First-principles data

optB88-vdW predicts that the neutral Sc vacancy (site 3 of 4) in Sc₅Al₃N₈ (scandium aluminum nitride) (space group P4mm) (pure-element reservoirs, 32-atom supercell) (remark: doubtful: it includes the strain energy of another functional's geometry) has a defect formation enthalpy ΔHf of 8.98 eV.
r²SCAN gives the neutral Mg vacancy in intermetallic Mg₃Zr (space group P6₃/mmc) (zirconium-rich, 24 atoms/cell) a defect formation enthalpy ΔHf of 2.10 eV.
r2SCAN+rVV10 predicts that the neutral O vacancy (site 3 of 5) in Lu₂GeSiO₇ (space group Cm) (pure-element reservoirs, 33-atom supercell) (remark: doubtful: it includes the strain energy of another functional's geometry) has a defect formation enthalpy ΔHf of 4.66 eV.
MACE-MPA-0 (machine-learned potential) gives the neutral Au vacancy (site 1 of 3) in intermetallic LaAu₆ (space group C2/c) (gold-rich, 28 atoms/cell) a defect formation enthalpy ΔHf of 0.61 eV.
PBEsol gives a neutral native Ta interstitial in Ta₃TiC₂Sn₂ (space group P3m1) (pure-element reservoirs, 32-atom supercell) a defect formation enthalpy ΔHf of 6.81 eV.
r²SCAN predicts that the neutral In vacancy (site 2 of 3) in Ga₄In₃AsSb₆ (space group P1) (pure-element reservoirs, 28-atom supercell) (remark: doubtful) has a defect formation enthalpy ΔHf of 2.75 eV.
PBEsol predicts that the neutral N interstitial in intermetallic Mo₄Pt₃Ag (space group Cmm2) (pure-element reservoirs, 32-atom supercell) has a defect formation enthalpy ΔHf of 0.06 eV.
r2SCAN+SOC gives the neutral Mo vacancy (site 1 of 3) in Mo₃TaSe₇Te (space group P3m1) (pure-element reservoirs, 36-atom supercell) (remark: doubtful: it includes the strain energy of another functional's geometry) a defect formation enthalpy ΔHf of 4.01 eV.
LDA predicts that a neutral Au-on-Zn antisite defect in intermetallic Y₄Au₃Zn (space group P4/mmm) (pure-element reservoirs, 32-atom supercell) (remark: doubtful: it includes the strain energy of another functional's geometry) has a defect formation enthalpy ΔHf of -1.11 eV.
LDA gives a neutral native Al interstitial in InGa₂AlSb₄ (indium gallium aluminum antimonide) (space group P4̄2m) (pure-element reservoirs, 32-atom supercell) (remark: doubtful: it includes the strain energy of another functional's geometry) a defect formation enthalpy ΔHf of 1.68 eV.
HSE06+D3(BJ) predicts that the neutral Se vacancy (site 3 of 9) in Pt₃Sn₂SSe₉ (space group P3m1) (pure-element reservoirs, 45-atom supercell) (remark: doubtful: it includes the strain energy of another functional's geometry) has a defect formation enthalpy ΔHf of 2.66 eV.
HSE06 gives a neutral B interstitial in V2Pt3 (space group I4/mmm) (25-atom cell, Pt-rich) (remark: doubtful: it includes the strain energy of another functional's geometry) a defect formation enthalpy ΔHf of 0.86 eV.
PBEsol predicts that a neutral native S interstitial in Pb₈SSe₇ (space group Pmmm) (pure-element reservoirs, 32-atom supercell) has a defect formation enthalpy ΔHf of 1.37 eV.
r²SCAN gives a neutral In vacancy in Ba3InSe4Cl (space group I4/mcm) (36-atom cell, from the pure elements) a defect formation enthalpy ΔHf of 3.96 eV.
PET-MAD-S 1.6 (machine-learned potential) gives a neutral Te vacancy in Y2O2Te (space group I4/mmm) (25-atom cell, from the pure elements) a defect formation enthalpy ΔHf of 3.93 eV.
r2SCAN+SOC predicts that a neutral Pd-on-Te antisite defect (next to 1 Pd, 2 Pt and 1 Se) in PdPtTe₂Se₂ (space group Pc) (pure-element reservoirs, 24-atom supercell) (remark: doubtful: it includes the strain energy of another functional's geometry) has a defect formation enthalpy ΔHf of 0.49 eV.
r²SCAN predicts that a neutral O vacancy (next to 1 Hf and 2 Ti) in Hf2TiGeO8 (space group Pmmm) (36-atom cell, from the pure elements) (remark: doubtful) has a defect formation enthalpy ΔHf of 5.75 eV.
r2SCAN+SOC predicts that the neutral Pt vacancy (site 1 of 4) in intermetallic Pt₂Cu (space group P3m1) (platinum-rich, 36 atoms/cell) (remark: doubtful: it includes the strain energy of another functional's geometry) has a defect formation enthalpy ΔHf of 1.33 eV.
rVV10 predicts that a neutral Mo-on-vanadium antisite defect (next to 6 S) in V₂Mo₂S₇Se (space group P3m1) (pure-element reservoirs, 36-atom supercell) has a defect formation enthalpy ΔHf of 0.26 eV.
r2SCAN+D3(BJ)-ATM predicts that the neutral H interstitial in Ti₁₀CuSb₅ (titanium copper antimonide) (space group C2) (pure-element reservoirs, 32-atom supercell) has a defect formation enthalpy ΔHf of -0.39 eV.
MACE-MPA-0 (machine-learned potential) gives the neutral S vacancy (site 3 of 6) in VMoS₃Se (space group P3m1) (pure-element reservoirs, 36-atom supercell) (remark: doubtful: it includes the strain energy of another functional's geometry) a defect formation enthalpy ΔHf of 1.33 eV.
r2SCAN+SOC gives the neutral Zr vacancy (site 1 of 2) in Zr₃Pt₄Sb₄ (zirconium platinum antimonide) (space group I4̄2m) (pure-element reservoirs, 33-atom supercell) (remark: doubtful: it includes the strain energy of another functional's geometry) a defect formation enthalpy ΔHf of 4.91 eV.
PET-OMat-S (machine-learned potential) predicts that the neutral Cd vacancy (site 1 of 2) in Zn₄Cd₂SeTe₅ (space group P3m1) (pure-element reservoirs, 36-atom supercell) has a defect formation enthalpy ΔHf of 1.71 eV.
SOGGA gives the neutral Y vacancy (site 2 of 3) in Y₄As₃Te (space group Pmmm) (pure-element reservoirs, 32-atom supercell) (remark: doubtful: it includes the strain energy of another functional's geometry) a defect formation enthalpy ΔHf of 4.11 eV.